First-principles data

| formula | case | theory | remark | piezoelectric charge constant d33 [pm/V] | piezoelectric charge constant d31 [pm/V] | piezoelectric charge constant d32 [pm/V] | piezoelectric charge constant d15 [pm/V] | piezoelectric charge constant d24 [pm/V] | thin-film piezoelectric coefficient d33,f along c, substrate-clamped [pm/V] |
|---|---|---|---|---|---|---|---|---|---|
| polar orthorhombic (Pca21) Hf0.25Zr0.75O2 with uncompensated vacancies on 1.56% of the O sites | stress-free, one quasi-random Zr24Hf8O63 cell, single domain, axis 1 the long one and 3 along the polarization as counted from fluorite | GGA-PBEsol | not checked against measurements | -3.3 | -1.8 | -2.7 | -2.6 | 8.9 | -4.78 |